Q: What does LDA give for orthorhombic Nb$_{5}$Sn (space group Cmmm, #65)?
A: The ΔH$_{f}$ is -0.12 eV/atom.

Task: estimate the PBEsol+D3(BJ) result for C14H8Hg2I4S6 (space group P-1).
Answer: computed E$_{g}$ 1.86 eV

Task: estimate the PBEsol result for brannerite-type ZnV2O6 (space group C2/m) (+1% uniaxial strain along [001]) (remark: doubtful).
Answer: electron band mass 1.76 m0

Task: estimate the r²SCAN result for hexagonal CoFePt (space group P6$_{3}$/mmc, #194) (at 4.5 GPa).
Answer: density of states within about 0.2 eV of the Fermi energy 0.282 states/eV per atom, spin polarization near E$_{F}$ -8.06 % and largest on-site spin moment 3.067 Bohr magnetons

Q: What does PET-OMat-S (machine-learned potential) give for rhombohedral Co$_{2}$Se$_{3}$ (cobalt(III) selenide) (space group R$\bar{3}$, #148)?
A: The bulk modulus is 69 GPa.

Task: estimate the optPBE-vdW result for tetragonal FeNi$_{9}$Ti$_{2}$ (space group P4/mmm, #123).
Answer: density of states within about 0.4 eV of the Fermi energy 0.606 states/eV per atom, spin polarization near E$_{F}$ -24.76 % and largest on-site spin moment 2.949 Bohr magnetons

Q: What does PBEsol give for orthorhombic FeGaIn (space group Pmmm, #47) (spin-unpolarized)?
A: The unit-cell parameter a is 2.794 Å, the b lattice parameter is 4.016 Å, the unit-cell parameter c is 4.455 Å, the calculated density is 7.984 g/cm3 and the average distance from each atom to its closest neighbor is 2.507 Å.

Task: estimate the PET-OMAD-S (machine-learned potential) result for triclinic Ba$_{10}$N$_{4}$S$_{3}$Se (space group P1, #1).
Answer: lowest zone-centre optic mode frequency (negative when imaginary) 33.53 cm⁻¹

Q: What does HSE06 give for monoclinic Ca$_{6}$LiN$_{3}$Na$_{2}$Se$_{3}$ (space group C2/m, #12)?
A: The computed direct band gap is 1.787 eV.

Q: What does r²SCAN give for triclinic Ag$_{2}$GeHgOSTe$_{2}$ (space group P1, #1) (biaxial ε$_{∥}$ = -1%, (001) plane) (remark: doubtful: it relaxed to a cell whose proportions differ from the given one's by over 8%)?
A: The strain energy per atom is 0.725 meV/atom and the mean in-plane stress σ$_{∥}$ (positive = tensile) is -0.400 GPa.

Q: What does r²SCAN give for tetragonal AgIn$_{2}$Sb (space group P4/mmm, #123)?
A: The density of states within about 0.2 eV of the Fermi energy is 0.425 states/eV per atom and the average v$_{F}$ is 9.892 10⁵ m/s.

Task: estimate the PBEsol result for tetragonal CoNi$_{5}$ (space group P4/mmm, #123).
Answer: v$_{t}$ (polycrystal) 3.509 km/s and Debye characteristic temperature from elastic data 534.2 K

Task: estimate the r²SCAN result for tetragonal AuCuSb$_{2}$Sr$_{4}$ (space group P4/mmm, #123).
Answer: c$_{13}$ 16.95 GPa, c$_{33}$ 81.69 GPa, c$_{44}$ 18.82 GPa, Voigt-Reuss-Hill Poisson ratio ν$_{VRH}$ 0.248, isotropic aggregate V$_{P}$ 3.481 km/s and v$_{t}$ (polycrystal) 2.015 km/s

Q: What does r2SCAN+D3(BJ) give for monoclinic S$_{4}$ScTa (space group P2/m, #10)?
A: The bulk modulus is 40 GPa.

Task: estimate the r2SCANh result for trirutile O$_{6}$Ta$_{2}$V (biaxial ε$_{∥}$ = +3%, (001) plane) (remark: not the ground state).
Answer: onset of the high-absorption region (α ≥ 10/μm) 1.911 eV, reflectance at 589 nm 23.89 %, refractive index at 589 nm 2.732, 589 nm extinction coefficient 0.656, refractive index at 193 nm 2.383 and 193 nm extinction coefficient 1.181

Q: What does r²SCAN give for trigonal Cr$_{4}$HfSe$_{8}$ (space group P$\bar{3}$m1, #164)?
A: The density of states within about 0.4 eV of the Fermi energy is 0.283 states/eV per atom, the spin polarization near E$_{F}$ is 57.86 % and the largest on-site spin moment is 3.044 Bohr magnetons.